DFT results

Formula & Symmetry & System & Theory & Result & experiment \\
\hline
CrCsTe$_{2}$ & R3m & -0.5% isotropic strain within the (0001) plane & DFT-r2SCAN & electron effective mass 0.36 m_e & - \\
NbSe$_{3}$Sr & Pm$\bar{3}$m & - & MACE-MPA-0 (machine-learned potential) & shear modulus (Hill average) 20.90 GPa; Young's modulus (Hill average) 57.01 GPa; elastic constant C11 111.5 GPa; elastic constant C12 48.89 GPa; elastic constant C44 15.85 GPa; Poisson's ratio (Hill average) 0.364 & - \\
CaTiCl5 & C2/c & - & DFT-HSE06 & computed band gap 2.78 eV & - \\
Cu2MgSnS3Se & Cc & on the lattice of Cu2CdSnS3Se & DFT-r2SCAN & mean distance to the nearest neighbour 2.357 Å; mean distance from the Mg site to its 4 nearest neighbours 2.514 Å & - \\
O$_{6}$RuSr$_{2}$Zr & Fm$\bar{3}$m & - & DFT-PBEsol & volume 12.9 Å³/atom & - \\
Ra$_{4}$SrTe$_{5}$ & R$\bar{3}$m & - & B1WC & computed band gap 2.57 eV & - \\
F$_{6}$LiNaV & P312 & - & PET-OMat-S (machine-learned potential) & elastic constant C11 58.05 GPa; elastic constant C12 43.31 GPa; elastic constant C13 36.05 GPa; elastic constant C33 89.86 GPa; elastic constant C44 3.76 GPa & - \\
Sc$_{2}$Se$_{2}$Te & Immm & -0.5% isotropic strain within the (001) plane & r2SCAN0 & computed smallest direct gap 3.030 eV & - \\
Heusler AlNi$_{2}$Ti & - & - & DFT-r2SCAN & computed band gap 0.00 eV & band gap 0 eV (Heusler, a metal, no gap) \\
Co$_{3}$Fe$_{3}$Mn$_{2}$ & R$\bar{3}$m & - & MEAM (force field) & bulk modulus 177 GPa & - \\
MoS$_{4}$Sr & I4$_{1}$/amd & - & TASK & hole mass (harmonic mean over directions) 2.213 m_e & - \\
CuGa$_{3}$Y$_{2}$Zn$_{4}$ & P$\bar{4}$m2 & (100)-plane biaxial strain: +2%, cell clamped out of plane & DFT-r2SCAN & mean distance to the nearest neighbour 2.615 Å; shortest distance from Y to its first shell of neighbours 3.156 Å; longest distance from Y to its first shell of neighbours 3.434 Å & - \\